Computed values

Crystal & Symmetry & System & Functional & Calculated band gap [eV] \\
\hline
CdSO3 & P21/m & on the lattice of PbSO3 & HSE06@PBE & 3.20 \\